Computed values

rev-vdW-DF2//r2SCAN+rVV10 gives the reaction Ca(CH3COO)* + F* → Ca vacancy + CaF(CH3COO)(g) at a top Ca atom (originally bonded to 7 F) on CaF₂(111) slab (surface area of 1.52 nm² per cell) (remark: not checked against measurements) a desorption energy (E_des) of the etch product of 5.39 eV.
rev-vdW-DF2 predicts that SiCl* on Cu(111) has a smallest bond length between Si of the adsorbate and Cu of the surface of 2.26 angstrom and a r(Si–Cl) within the adsorbate of 2.06 angstrom.
ωB97M-V/C-PCM//B3LYP-D4 predicts that the aqueous cleavage of the Si-N bond of Si(NH2)2F-NHSiH3 (a cluster model of silicon nitride) by NH2OH (by its O) (plus 3 explicit H2O, etchant conc. 1 M, proceeding associatively) (remark: this method missed its lab check; probably overstates the barrier, as another protonated group would leave first; ωB97M-V's Si-N barriers are far below those from measured etch rates) has a ΔG‡(25 °C, largest rise from reactants or any earlier minimum) of 60.1 kJ/mol and a log10 k (Eyring, per bond, k in s⁻¹, 25 °C, 1 M etchant) of 2.3.
ωB97M-V//r2SCAN+rVV10 with a CCSD(T) cluster correction predicts that the etch step (*O)2SiF2 + HF(g) → (*O)SiF3 + *OH (HF breaking the Si-O back bond; once the site has reacted with 1 HF) on amorphous SiO₂ surface with 4.1 OH nm⁻² (Si site, starting bonds (Å): F 1.57, F 1.58, O 1.59, O 1.61, cell 1.45 nm²) (remark: not checked against measurements; one patch of a glass that a learned potential made; one site of one small amorphous model; the surface is metastable, as it has a lower form) has an adsorption energy of the reactant in the initial state, negative when bound of -0.59 eV and a ΔE from the separated reactants to the product of -0.60 eV.
r2SCAN meta-GGA gives an O atom (bonded to 4 In; 2.68 Å from the defect) at an O vacancy holding two H (charge 0; as two H on metals; the missing O was bonded to 4 In; nearest metals In at 2.0 Å, In at 2.2 Å, In at 2.3 Å, In at 2.6 Å and In at 3.7 Å) in amorphous In2O3 (remark: not checked against measurements; a learned potential made the glass; with the core hole its sign may differ) an initial-state O 1s core-level binding energy shift relative to the O average in the defect-free film of 0.01 eV and a defect-induced initial-state shift in the O 1s binding energy of the same atom of 0.19 eV.
r2SCAN meta-GGA gives a Ga atom (bonded to 4 O; to 5 O without the defect; 2.14 Å from the defect) at an O vacancy (charge +2; the missing O was bonded to 2 Ga and 2 Zn; nearest metals Ga at 2.1 Å, Zn at 2.2 Å, Zn at 2.3 Å, Ga at 2.3 Å and In at 3.4 Å) in amorphous InGaZnO₄ quenched at 3 K/ps (remark: such values missed their lab check; a learned potential made the glass) a ⁷¹Ga NMR quadrupolar coupling parameter C_Q of 21.6 MHz and a quadrupole asymmetry parameter η of 0.40.
optB88-vdW//r2SCAN+rVV10 predicts that the reaction Hf(OiPr)4 → Hf(OiPr)3* + OiPr* (Hf(OiPr)4 = tetraisopropoxohafnium) on amorphous MoO₃ with an OH density of 4.1 nm⁻², as a model of native Mo oxide (A = 1.46 nm² per cell) (remark: r2SCAN+rVV10 missed its lab check on barriers; from a constrained structure, not a true saddle; one patch of a glass that a learned potential made) has a saddle-point energy relative to the isolated reactants of -1.88 eV.
harmonic transition-state theory on r2SCAN+rVV10//rev-vdW-DF2 gives the reaction Mo(PhEt)* → Mo* + PhEt* on Mo(110) precovered with 8.0 O per nm² (1.12 nm² cell, PhEt: ethylbenzene) (remark: the same calculation in rev-vdW-DF2 missed its lab check on clean surfaces' barriers; the layer rearranges into a higher form than its reference, and a lower one may exist; only an estimate, as no saddle converged) a log₁₀(k_−1/s⁻¹), reverse step, per site with θ = 1 for each reacting adsorbate, T = 300 °C of -2.4.
LAK on r2SCAN geometries gives an O atom (bonded to 2 Ga and 1 Zn; 3.25 Å from the defect) at interstitial H (charge -1; as a hydroxyl; nearest metals In at 2.6 Å, In at 2.6 Å, In at 3.2 Å, Ga at 3.3 Å and Zn at 3.7 Å) in a-InGaZnO (In:Ga:Zn = 3:1:1) (remark: such values missed their lab check; a learned potential made the glass; metals trap two of the electrons, and in HSE06 such forms are almost never as stable as charge +1) a nuclear quadrupole coupling constant C_Q of ¹⁷O of 4.39 MHz.
optB88-vdW//r2SCAN+rVV10 gives the reaction N-H* + Ru(dmpd)2 → N-Ru(dmpd)* + Hdmpd (Ru(dmpd)2 = bis(2,4-dimethylpentadienyl)ruthenium) at a full inhibitor layer of acetic acid (bound by AcOH + NH2* → C2H3O2* + NH3; 4.3 per nm²) on amorphous Si₃N₄ with 4.3×10¹⁴ cm⁻² NH₂ and 4.3×10¹⁴ cm⁻² NH (A = 1.16 nm² per cell) (remark: not checked against measurements; a spectator ligand has slipped on or left its metal; its edge-sharing tetrahedra may be unusually reactive; one patch of a glass that a learned potential made; the slab has a lower form) a reaction energy from the separated reactants to the adsorbed products of 1.95 eV.
r2SCAN meta-GGA predicts that a stack of amorphous HfO₂ between W(110) electrodes with 6.2 extra O atoms/nm² (int. 1) (remark: one small model of the interface) has an interfacial W–Hf bond density between electrode and oxide of 0.9 per nm², an average length of interfacial W-Hf bonds between electrode and oxide of 2.92 angstrom, an interfacial W–O bond density between electrode and oxide of 28.2 per nm² and an average length of interfacial W-O bonds between electrode and oxide of 2.17 angstrom.
DD-RSH-CAM predicts that a tantalum interstitial in orthorhombic disilicon dinitride oxide (#36) has a d_min(Ta–O), q = +4 of 2.05 angstrom, a d_min(Ta–O), q = +3 of 2.09 angstrom, a d_min(Ta–O), q = +2 of 2.22 angstrom, a d_min(Ta–O), q = +1 of 2.28 angstrom, a d_min(Ta–N), q = 0 of 2.27 angstrom and a d_min(Ta–N), q = -1 of 2.19 angstrom.
HSE06 ΔSCF on r2SCAN+rVV10 geometries predicts that a Hf atom (in C8H25HfN4; bonded to 4 N, and to 2 O of the surface) of reacted Hf(NMe2)4 (turned into C8H25HfN4 (with H from the slab, on Hf and O)) on amorphous HfO₂ surface at a coverage of 6.7 OH per nm² (adsorption density 0.84 nm⁻²) (remark: its lab check passed, but had no case like this; one small patch, and a learned potential made the glass; its calibration, in a metal, may not carry over; other products may be lower; less sure for a transition metal in a compound) has a Hf 4f7/2 core-electron binding energy (CEBE) from the adsorbate-free substrate's vacuum level on a scale anchored to one measured line of 20.60 eV.
PBEsol ΔSCF on r2SCAN+rVV10 geometries gives an S atom (bonded to 3 Ru of the surface) of adsorbed atomic S on Ru(0001) with 1 ML of H in fcc sites (adsorption density 0.99 nm⁻²) (remark: not checked against measurements) a ΔBE(S 2p3/2) vs. S bonded to 2 H in gas-phase H₂S, after adding the work function Φ of the adsorbate-free surface of -3.41 eV.
r2SCAN+rVV10 gives Hf₀.₅Zr₀.₅O₂ + 6.25 at.% Y (cation basis), orthorhombic Pbca, antipolar, with 1.56% of O sites empty to balance the dopant charge (lattice-matched to the polar phase's (111) plane under +1% biaxial strain, own minimum-energy orientation, cation disorder from a single Hf₁₅Zr₁₅Y₂O₆₃ SQS) a V per cation of 34.05 Å³ and a mean in-plane stress (tensile positive) of 4.0 GPa.
PBE0-D3(BJ)//ωB97X-D3(BJ) predicts that the gas-phase dissociative ionization e⁻ + MoCpH(CO) → MoCp(CO)⁺ + H + 2 e⁻ (remark: not checked against measurements) has a thermochemical threshold at 0 K of 9.00 eV.
HSE06 on r2SCAN geometries predicts that an O atom (bonded to 3 Ga; 3.35 Å from the defect) at an O vacancy holding one H (charge -1; as H on metal; the missing O was bonded to 1 In and 2 Zn; nearest metals Zn at 1.6 Å, Zn at 1.9 Å, In at 2.0 Å, Zn at 3.0 Å and Zn at 3.1 Å) in a-InGaZnO (In:Ga:Zn = 1:1:2) (remark: such values missed their lab check; a learned potential made the glass; it may ionize in a larger cell; metals trap two of the electrons, and in HSE06 such forms are almost never as stable as charge +1) has a nuclear quadrupole coupling constant C_Q of ¹⁷O of 5.56 MHz.
r2SCAN+rVV10 gives MoCl5 adsorbed on a full inhibitor layer of trimethoxy(propyl)silane (bound by Si(nPr)(OMe)3 + H* → SiC5H13O2* + CH4O; 2.3 per nm²) on hydroxylated m-ZrO₂(1̄11) surface (4.5 bridging OH/nm²) (A = 1.33 nm² per cell) (remark: not checked against measurements; includes a rearrangement of the surface) a molecular ΔE_ads (negative for binding) of -0.48 eV.
r2SCAN ΔSCF on r2SCAN+rVV10 geometries gives a surface Ir atom (bonded to 9 Ir, and to B of the adsorbate; 0.1 Å above the adsorbate-free surface's top heavy atom) beside intact adsorbed BCl3 on bare (111)-oriented iridium surface (adsorption density 0.98 nm⁻²) (remark: its lab check passed, but had no case like this; at best metastable, as a reacted form is lower) an Ir 4f7/2 core-electron binding energy (CEBE) from E_F on a scale anchored to one measured line of 60.37 eV, a XPS chemical shift of Ir 4f7/2 from the substrate component of -0.44 eV, an initial-state contribution to the Ir 4f7/2 core-level shift relative to the substrate peak of -0.61 eV and a relaxation contribution to the Ir 4f7/2 chemical shift with respect to the substrate peak of 0.17 eV.
DFT-LDA predicts that La/W co-substituted anatase TiO₂ with 2 La and 1 W on the Ti sublattice per 8 f.u. (lowest in energy of the arrangements tried, relaxed to σ_ij = 0, P1 space group, ideal anatase frame with a ≤ b, one domain, fixed-strain response at 0 K) (remark: the same calculation in r2SCAN+rVV10 missed its lab check; the anatase cell is probably only metastable; the anatase cell is partly reconstructed) has a lowest principal value of the static dielectric constant κ of 16.0, a median eigenvalue of the static permittivity tensor ε_s of 28.1 and a highest principal value of the static permittivity tensor of 41.0.
r2SCAN meta-GGA gives monoclinic gallia (#12) (isostructural with β-Ga2O3, a > c > b, 104° between a and c, shear plane (001), shear direction [010], remaining stresses relaxed) a τ_true at shear strain γ = 1.4% of 0.72 GPa, a τ_true at shear strain γ = 3.5% of 1.76 GPa, a τ_true at shear strain γ = 7% of 3.26 GPa, a τ_true at shear strain γ = 8.8% of 3.76 GPa, a τ_true at shear strain γ = 9.4% of 3.84 GPa and a τ_true at shear strain γ = 10.5% of 3.69 GPa.
r2SCAN+rVV10 predicts that a short-circuited SrRuO₃/BaTiO₃/SrRuO₃ (001) capacitor with a tetragonal P4mm film and SrO-terminated electrodes (17 cation planes thick, ending in TiO2, cubic perovskite SrRuO3 strained to fit the film, abrupt single-domain model, with Zr in place of all the outermost cations at its top interface, polarized away from the top interface, planes counted from the interface that the polarization points away from) (remark: not checked against measurements) has a layer-resolved out-of-plane cation–anion polar shift (cation layer 1) of 0.23 angstrom, a layer-resolved out-of-plane cation–anion polar shift (cation layer 2) of 0.08 angstrom, a layer-resolved out-of-plane cation–anion polar shift (cation layer 3) of 0.10 angstrom, a layer-resolved out-of-plane cation–anion polar shift (cation layer 4) of 0.10 angstrom, a layer-resolved out-of-plane cation–anion polar shift (cation layer 5) of 0.11 angstrom and a layer-resolved out-of-plane cation–anion polar shift (cation layer 6) of 0.09 angstrom.
ωB97M-V without VV10//ωB97X-D3(BJ) predicts that gaseous Hf(NMe2)2(OH)2 (name: bis(dimethylamido)dihydroxohafnium) has a μ_tot of 0.24 D.
r2SCAN+rVV10//rev-vdW-DF2 gives SiH₂Br₂* dissociation into SiHBr₂* and H* on the Si-terminated C49-TiSi₂(021) surface (a < c < b) (remark: the same calculation in rev-vdW-DF2 missed its lab check; DFT didn't follow the whole path) an energy barrier for the surface reaction from the adsorbed initial state of 0.15 eV and an apparent activation energy relative to the gas-phase reactant of -0.23 eV.
scalar-relativistic LDA gives the barium–thallium neutral-atom pair in isolation (collision: head-on, energy: CM frame, electronic state: lowest found) (remark: not checked against measurements; lacks spin-orbit coupling, which matters here) a distance of closest approach at 1 eV of 2.410 angstrom, a distance of closest approach at 3 eV of 2.233 angstrom, a distance of closest approach at 10 eV of 1.940 angstrom, a distance of closest approach at 30 eV of 1.640 angstrom and a distance of closest approach at 100 eV of 1.315 angstrom.
r2SCAN ΔSCF on HSE06 geometries gives an As atom (bonded to 4 Ga at 2.45 to 2.46 Å; 0.7 Å into the GaAs from the interface) in a stack of epitaxial Al₀.₂₅Ga₀.₇₅As constrained to the in-plane lattice of its GaAs(001) substrate (remark: atoms' shifts narrowly missed their lab check; one small model of the interface; the alloy is an ordered stand-in) an As 3d XPS peak shift toward higher binding energy from the average position inside the GaAs of 0.01 eV.
RPBE//rev-vdW-DF2 gives the elementary step CH₃C(CH₂)CH₃* + * → CH₃C(CH₂)CH₂* + H* on RuAl(100) with Al termination (remark: not checked against measurements) a ΔE_r (each adsorbed species calculated separately) of -0.26 eV.
r2SCAN meta-GGA predicts that an O atom (neighbours In at 2.06 Å (which has 5 O), In at 2.07 Å (4 O), In at 2.19 Å (6 O); 2.23 Å from the defect) at an O vacancy (charge +1; the missing O was bonded to 2 In and 1 Ga; nearest metals Ga at 1.7 Å, In at 2.1 Å, In at 2.4 Å, Ga at 3.4 Å and Zn at 3.5 Å) in amorphous In-Ga-Zn oxide (In:Ga:Zn = 3:1:2) (remark: a learned potential made the glass; this form is never the stable one in HSE06) has a site-projected s spin magnetisation (PAW sphere) of 0.005 electrons and a p component of the local spin magnetization in the PAW sphere of 0.054 electrons.
r2SCAN meta-GGA predicts that an atom of phosphorus in place of silicon at the coincidence boundary between Si-terminated (111) CoSi₂ and N-terminated (0001) TaN of the WC structure type (areal solute density 1/0.86 nm⁻², commensurate 7:12 surface cells, θ = 10.9°, ε(TaN) = -2.2%, -2.2%) (remark: not checked against measurements; an idealized interface, with no sites tried inside the TaN; a lower structure may exist; the clean interface may be only metastable; the conductor would break within itself first; the fracture surfaces are metastable) has a free-surface segregation energy from a substitutional site in bulk CoSi₂ (negative if bound), solute on the CoSi₂ fracture surface of -0.88 eV.
r2SCAN + Boltzmann transport with a constant mean free path gives tetragonal LuAg₂ (#139) (r2SCAN-optimized geometry) (remark: not checked against measurements) a transverse orbital magnetoresistance Δρ/ρ at Bλ = 100 T nm (averaged over three axes) of 0.83 %, a transverse orbital magnetoresistance Δρ/ρ at Bλ = 1000 T nm (averaged over three axes) of 21 %, an orbital contribution to the longitudinal magnetoresistance at Bλ = 100 T nm, averaged over x, y and z of 0.29 % and an orbital contribution to the longitudinal magnetoresistance at Bλ = 1000 T nm, averaged over x, y and z of 11 %.
transition-state theory on HSE06-D3(BJ)//r2SCAN+rVV10 gives the etch step (*Si)2SiCl2 + Cl2(g) → (*Si)SiCl3 + *SiCl (Cl2 breaking the Si-Si back bond; once the site has reacted with 1 Cl2) on Cl-terminated Si(100)-(2×1), one Cl per dimer atom (surface area of 1.18 nm² per cell) (remark: r2SCAN+rVV10 missed its lab check on barriers; a lower path may exist; includes the strain of a crowded layer) a log10 of the rate per vacant site in s⁻¹ for barrier crossing from the gas phase, 1 Torr and 25 °C of -6.5, a log10 of the rate per vacant site in s⁻¹ for barrier crossing from the gas phase, 1 Torr and 250 °C of -2.8, a log10 of the rate per vacant site in s⁻¹ for barrier crossing from the gas phase, 1 Torr and 600 °C of -0.6, a lg(k/s⁻¹) at 25 °C, reactant already adsorbed of 0.1 and a lg(k/s⁻¹) at 250 °C, reactant already adsorbed of 5.0.
HSE06 on r2SCAN geometries predicts that a Ga atom (with a share of the trapped electrons; neighbours O at 1.88, 1.91, 1.98 and 2.15 Å; nearest metal In at 2.79 Å; 3.64 Å from the defect) at interstitial H (charge -1; as a hydroxyl; nearest metals Zn at 2.5 Å, Zn at 2.5 Å, Zn at 2.5 Å, Ga at 3.2 Å and Ga at 3.2 Å) in a-InGaZnO (In:Ga:Zn = 1:2:1) (remark: such values missed their lab check; a learned potential made the glass; metals trap two of the electrons, and in HSE06 such forms are almost never as stable as charge +1; includes a lasting rearrangement of the glass; the sign means little, as η is near 1) has a ⁷¹Ga NMR quadrupolar coupling parameter C_Q of 10.4 MHz and a quadrupole asymmetry parameter η of 0.95.